With transition-state theory on r²SCAN+rVV10, we obtain for the reaction [C4H9S]* + Ru(EtCp)(dmpd) → dmpd* + [C4H9S]Ru(EtCp) (Ru(EtCp)(dmpd) = (2,4-dimethylpentadienyl)(ethylcyclopentadienyl)ruthenium) at a full inhibitor layer of butanethiol (bound by BuSH → C4H9S* + ½ H2; 5.6 per nm²) on pristine (100) surface of TiN (1.78 nm² periodic slab, gas held at 10 Pa) (remark: not checked against measurements; from a constrained structure, not a true saddle; the final products' energy is unknown; the reference layer relaxed to a lower form; with estimated vibrations) a base-10 logarithm of the per-site net rate in s⁻¹ at 150 °C, assuming no competing reactions of -96.4, a base-10 logarithm of the per-site net rate in s⁻¹ at 250 °C, assuming no competing reactions of -78.2 and a base-10 logarithm of the per-site net rate in s⁻¹ at 350 °C, assuming no competing reactions of -65.8.

Calculations on the reaction O-H* + BuCN → O-(BuCN·H)* (BuCN = pentanenitrile) on methylated amorphous SiO2 (a model of SiOCH), with 2.8 Si-CH3 and 1.4 OH per nm² (1.45 nm² cell, gas at 10 Pa) with transition-state theory on ωB97M-V//r²SCAN+rVV10 (remark: r2SCAN+rVV10 missed its lab check on sticking probabilities; one patch of a glass that a learned potential made; the product can fall back, so it assumes a further step that takes 1 s; the slab may have a lower form) yield a base-10 logarithm of the per-site net rate in s⁻¹ at 150 °C, assuming no competing reactions of -17.8, a base-10 logarithm of the per-site net rate in s⁻¹ at 250 °C, assuming no competing reactions of -14.6, a base-10 logarithm of the per-site net rate in s⁻¹ at 350 °C, assuming no competing reactions of -12.4 and a base-10 logarithm of the per-site net rate in s⁻¹ at 450 °C, assuming no competing reactions of -11.4.

With transition-state theory on rev-vdW-DF2//r²SCAN+rVV10, we obtain for the reaction [C4H10O3P]* + Mo(cht)(CO)3 → [C4H10O3P]Mo(cht)(CO)2* + CO (Mo(cht)(CO)3 = tricarbonyl(cycloheptatriene)molybdenum) at a full inhibitor layer of butylphosphonic acid (bound by BuPO3H2 → PC4H10O3* + ½ H2; 5.9 per nm²) on bare Mo(110) (1.54 nm² cell, gas at 10 Pa) (remark: not checked against measurements; from a constrained structure, not a true saddle; the final products' energy is unknown; with estimated vibrations) a base-10 logarithm of the per-site net rate in s⁻¹ at 150 °C, assuming no competing reactions of -85.3, a base-10 logarithm of the per-site net rate in s⁻¹ at 250 °C, assuming no competing reactions of -69.8 and a base-10 logarithm of the per-site net rate in s⁻¹ at 350 °C, assuming no competing reactions of -59.3.

Calculations on the reaction [C5H13O2Si]* + Hf(NEtMe)4 → NEtMe* + [C5H13O2Si]Hf(NEtMe)3* (Hf(NEtMe)4 = tetrakis(ethylmethylamido)hafnium) at a full inhibitor layer of trimethoxy(propyl)silane (bound by Si(nPr)(OMe)3 + H* → SiC5H13O2* + CH4O; 2.5 per nm²) on OH-terminated amorphous HfO₂ (6.7 OH nm⁻²) (1.19 nm² periodic slab, gas held at 10 Pa) with transition-state theory on rev-vdW-DF2//r²SCAN+rVV10 (remark: not checked against measurements; from a constrained structure, not a true saddle; one patch of a glass that a learned potential made; the final products' energy is unknown; with estimated vibrations) yield a base-10 logarithm of the per-site net rate in s⁻¹ at 150 °C, assuming no competing reactions of -33.3, a base-10 logarithm of the per-site net rate in s⁻¹ at 250 °C, assuming no competing reactions of -28.3 and a base-10 logarithm of the per-site net rate in s⁻¹ at 350 °C, assuming no competing reactions of -24.9.

With transition-state theory on rev-vdW-DF2//r²SCAN+rVV10, we obtain for the reaction TaCl5 → TaCl4* + Cl* on pristine W(110) (1.13 nm² periodic slab, gas held at 10 Pa) (remark: this method missed its lab check on sticking probabilities; an upper limit; no saddle was found) a base-10 logarithm of the per-site net rate in s⁻¹ at 150 °C, assuming no competing reactions of 4.1, a base-10 logarithm of the per-site net rate in s⁻¹ at 250 °C, assuming no competing reactions of 4.1, a base-10 logarithm of the per-site net rate in s⁻¹ at 350 °C, assuming no competing reactions of 4.0 and a base-10 logarithm of the per-site net rate in s⁻¹ at 450 °C, assuming no competing reactions of 4.0.

Calculations on the reaction C2H3O2* → CH3* + CO2 at a full inhibitor layer of acetic acid (bound by AcOH → C2H3O2* + ½ H2; 6.7 per nm²) on bare Cu(111) (1.48 nm² cell) with transition-state theory on optB88-vdW//r²SCAN+rVV10 (remark: r2SCAN+rVV10 missed its lab check on layers' densities and losses; a surface atom is also pulled from its site; faster ways of decomposing weren't searched; with estimated vibrations) yield a base-10 logarithm of the per-site net rate in s⁻¹ at 150 °C, assuming no competing reactions of -14.0, a base-10 logarithm of the per-site net rate in s⁻¹ at 250 °C, assuming no competing reactions of -8.8, a base-10 logarithm of the per-site net rate in s⁻¹ at 350 °C, assuming no competing reactions of -5.2 and a base-10 logarithm of the per-site net rate in s⁻¹ at 450 °C, assuming no competing reactions of -2.7.

With transition-state theory on rev-vdW-DF2//r²SCAN+rVV10, we obtain for the reaction [S]* + HfCp(NMe2)3 → NMe2* + [S]Hf(C5H5)(NMe2)2* (HfCp(NMe2)3 = (cyclopentadienyl)tris(dimethylamido)hafnium) at a full inhibitor layer of benzenethiol (bound by PhSH → C6H5* + S* + ½ H2; 1.9 per nm²) on pristine Ru(0001) (1.57 nm² periodic slab, gas held at 10 Pa) (remark: not checked against measurements; from a constrained structure, not a true saddle; the product can fall back, so it assumes a further step that takes 1 s; with estimated vibrations) a base-10 logarithm of the per-site net rate in s⁻¹ at 150 °C, assuming no competing reactions of -20.7, a base-10 logarithm of the per-site net rate in s⁻¹ at 250 °C, assuming no competing reactions of -20.6 and a base-10 logarithm of the per-site net rate in s⁻¹ at 350 °C, assuming no competing reactions of -20.6.

With transition-state theory on HSE06-D3(BJ)//r²SCAN+rVV10, we obtain for the reaction Si2H6 → SiH2(SiH3)* + H* (opening one of the surface's Si-Si bonds) on Si(100) (2×1) reconstructed surface with every dimer atom capped by one Cl (1.18 nm² periodic slab, gas held at 10 Pa) (remark: r2SCAN+rVV10 missed its lab check on sticking probabilities; a higher saddle may lie on the way; a lower, reacted state exists; the product can fall back, so it assumes a further step that takes 1 s; with estimated vibrations) a base-10 logarithm of the per-site net rate in s⁻¹ at 150 °C, assuming no competing reactions of -21.4, a base-10 logarithm of the per-site net rate in s⁻¹ at 250 °C, assuming no competing reactions of -18.0, a base-10 logarithm of the per-site net rate in s⁻¹ at 350 °C, assuming no competing reactions of -17.1 and a base-10 logarithm of the per-site net rate in s⁻¹ at 450 °C, assuming no competing reactions of -16.5.

With transition-state theory on ωB97M-V//r²SCAN+rVV10, we obtain for the reaction Mo(CO)6 → MoC6O6(NH2)* (in which the surface's Si-N bond parts, with what it took from the surface in brackets) at a full inhibitor layer of benzenethiol (bound by PhSH + NH2* → C6H5S* + NH3; 3.4 per nm²), less one molecule per cell, on amorphous Si3N4 with 4.3 NH2 and 4.3 NH per nm² (1.16 nm² cell, gas at 10 Pa) (remark: not checked against measurements; its edge-sharing tetrahedra may be unusually reactive; one patch of a glass that a learned potential made; the product can fall back, so it assumes a further step that takes 1 s; the slab has a lower form; with estimated vibrations) a base-10 logarithm of the per-site net rate in s⁻¹ at 150 °C, assuming no competing reactions of -16.5, a base-10 logarithm of the per-site net rate in s⁻¹ at 250 °C, assuming no competing reactions of -13.4 and a base-10 logarithm of the per-site net rate in s⁻¹ at 350 °C, assuming no competing reactions of -12.3.

With transition-state theory on HSE06-D3(BJ)//r²SCAN+rVV10, we obtain for the reaction O-H* + MoCl5 → O-MoCl4* + HCl at a full inhibitor layer of ethanol (bound by EtOH + OH* → C2H5O* + H2O; 5.4 per nm²) on OH-terminated amorphous Al₂O₃ (7.2 OH nm⁻²) (1.11 nm² periodic slab, gas held at 10 Pa) (remark: not checked against measurements; from a constrained structure, not a true saddle; one patch of a glass that a learned potential made; the slab has a lower form; with estimated vibrations) a base-10 logarithm of the per-site net rate in s⁻¹ at 250 °C, assuming no competing reactions of -13.2, a base-10 logarithm of the per-site net rate in s⁻¹ at 400 °C, assuming no competing reactions of -10.8 and a base-10 logarithm of the per-site net rate in s⁻¹ at 550 °C, assuming no competing reactions of -9.2.

Calculations on the reaction Hf(NMe2)4 → Hf(NMe2)3* + NMe2* (Hf(NMe2)4 = tetrakis(dimethylamido)hafnium) at a full inhibitor layer of (dimethylamino)trimethylsilane (bound by SiMe3(NMe2) + H* → SiC3H9* + C2H7N; 2.7 per nm²), less one molecule per cell, on amorphous MoO₃ with an OH density of 4.1 nm⁻², as a model of native Mo oxide (1.46 nm² periodic slab, gas held at 10 Pa) with transition-state theory on rev-vdW-DF2//r²SCAN+rVV10 (remark: not checked against measurements; from a constrained structure, not a true saddle; one patch of a glass that a learned potential made; the product can fall back, so it assumes a further step that takes 1 s; with estimated vibrations) yield a base-10 logarithm of the per-site net rate in s⁻¹ at 150 °C, assuming no competing reactions of -8.3, a base-10 logarithm of the per-site net rate in s⁻¹ at 250 °C, assuming no competing reactions of -9.8 and a base-10 logarithm of the per-site net rate in s⁻¹ at 350 °C, assuming no competing reactions of -10.8.

With transition-state theory on rev-vdW-DF2//r²SCAN+rVV10, we obtain for the reaction [C5H7O2]* + MoO2Cl2 → Cl* + [C5H7O2]MoO2Cl* at a full inhibitor layer of acetylacetone (enol) (bound by Hacac + OH* → C5H7O2* + H2O; 3.0 per nm²), less one molecule per cell, on hydroxylated ZrO₂(1̄11) in the monoclinic phase, with 4.5 bridging OH/nm² (1.33 nm² periodic slab, gas held at 10 Pa) (remark: not checked against measurements; the product can fall back, so it assumes a further step that takes 1 s; the reference layer relaxed to a lower form; with estimated vibrations) a base-10 logarithm of the per-site net rate in s⁻¹ at 250 °C, assuming no competing reactions of -11.9, a base-10 logarithm of the per-site net rate in s⁻¹ at 400 °C, assuming no competing reactions of -12.6 and a base-10 logarithm of the per-site net rate in s⁻¹ at 550 °C, assuming no competing reactions of -13.0.

With transition-state theory on r²SCAN+rVV10, we obtain for the reaction O-H* + Ru(PhEt)(Et-chd) → O-Ru(Et-chd)(PhEt·H)* (Ru(PhEt)(Et-chd) = (1-ethyl-1,4-cyclohexadiene)(ethylbenzene)ruthenium) on OH-terminated amorphous Ta₂O₅ (4.7 OH nm⁻²) (1.27 nm² periodic slab, gas held at 10 Pa) (remark: this method missed its lab check on sticking probabilities; a lower path may exist; one patch of a glass that a learned potential made; the path runs on past a lower product; the product can fall back, so it assumes a further step that takes 1 s; the slab has a lower form; with estimated vibrations) a base-10 logarithm of the per-site net rate in s⁻¹ at 150 °C, assuming no competing reactions of -7.9, a base-10 logarithm of the per-site net rate in s⁻¹ at 250 °C, assuming no competing reactions of -8.1, a base-10 logarithm of the per-site net rate in s⁻¹ at 350 °C, assuming no competing reactions of -9.3 and a base-10 logarithm of the per-site net rate in s⁻¹ at 450 °C, assuming no competing reactions of -10.2.